First-principles data

[r²SCAN+rVV10 with HSE06 band edges] I4mm Pb2ZrTiO6(110) [perovskite (100)] on Pnma Sb2Se3(100) (remark: this method missed its lab check): conduction offset (film less substrate) = 1.30 eV
[r²SCAN+rVV10 with HSE06 band edges] cubic cadmium sulfide (110)/bismuth indate (010) heterostructure: conduction offset (film less substrate) = -1.08 eV
[r²SCAN+rVV10 with HSE06 band edges] lead selenide (100)/YCuS2(100) heterostructure (remark: this method missed its lab check): conduction offset (film less substrate) = -1.37 eV
[r²SCAN+rVV10 with HSE06 band edges] zirconium disulfide (0001)/Bi2GeTe4(0001) heterostructure (remark: this method missed its lab check): conduction offset (film less substrate) = 0.02 eV
[r²SCAN+rVV10 with HSE06 band edges] Y3TaO7(110)/lead sulfide (111) heterostructure (remark: this method missed its lab check): conduction offset (film less substrate) = 1.83 eV
[r²SCAN+rVV10 with HSE06 band edges] Fm-3m PbTe(100) on R-3m Ba2PCl(10-14) (remark: this method missed its lab check): conduction offset (film less substrate) = -0.80 eV
[r²SCAN+rVV10 with HSE06 band edges] lithium selenide (110)/cubic cesium lead bromide (110) heterostructure (remark: this method missed its lab check): conduction offset (film less substrate) = 2.23 eV
[r²SCAN+rVV10 with HSE06 band edges] bismuth indate (100)/orthorhombic barium titanate (010) heterostructure: conduction offset (film less substrate) = 0.50 eV